DFT results

We ran r²SCAN on Rb2NiSb2 (Cmcm) and found that its calculated band-gap energy is 0.4 eV. We ran HSE on a (100)-cut slab of SnLaO (~10 Å thick, indexed on the ordered crystal's axes, outermost La replaced by Gd) and found that its calculated band-gap energy is 0.0 eV.